Sr$_{2}$HfZrO$_{6}$ (P2$_{1}$/c), (001) surface plane, 5.9 Å thin film / DFT-PBE / E$_{vac}$ − E$_{CBM}$ 1.79 eV
Sc2Se2Te (R-3m), sheet, 3 layers / rVV10 / E$_{vac}$ − E$_{CBM}$ 4.75 eV
InGaPAs (Cm), (010) surface plane, 10.2 Å thin film / DFT (r2SCAN) / E$_{vac}$ − E$_{CBM}$ 4.13 eV
Sc$_{3}$In$_{2}$N$_{5}$ (Immm), (010) surface plane, 6.9 Å thin film / RPBE / E$_{vac}$ − E$_{CBM}$ 2.90 eV